1. In-Ga-Zn oxide (amorphous, 4:1:1 metal atomic ratio), O atom (bonded to 3 In and 1 Ga; 3.51 Å from the defect) at interstitial H (charge +1; as a hydroxyl; nearest metals In at 2.6 Å, Zn at 2.6 Å, In at 2.7 Å, In at 2.8 Å and Ga at 3.2 Å): r2SCAN meta-GGA (remark: such values missed their lab check; a learned potential made the glass) ¹⁷O quadrupole coupling C_Q (eQV_zz/h) -2.82 MHz, asymmetry parameter of the nuclear quadrupole interaction 0.84
2. low-density amorphous structure of InGaZnO4 at 5.24 grams per cubic centimetre, O atom (bonded to 2 Ga and 1 Zn at 1.87 to 1.96 Å), quenched sample no. 8, free of defects: r2SCAN with semicore states (remark: such values missed their lab check; a learned potential made the glass) ¹⁷O quadrupole coupling C_Q (eQV_zz/h) 4.53 MHz